Calculated properties

With r²SCAN, we obtain for a Ga atom (bonded to 4 O; 3.80 Å from the defect) at an O vacancy (charge 0; the missing O was bonded to 2 In, 1 Ga and 1 Zn; nearest metals Ga at 1.6 Å, In at 1.9 Å, Zn at 2.0 Å, In at 2.3 Å and In at 3.6 Å) in amorphous phase of InGaZnO$_{4}$ (270 K/ps quench) (remark: not checked against measurements; a learned potential made the glass; with the core hole its sign may differ) an initial-state gallium 1s core-electron binding energy minus its mean value in the film without defects of -0.01 eV and an initial-state gallium 1s core-electron binding energy minus that of the same atom without the defect of 0.07 eV.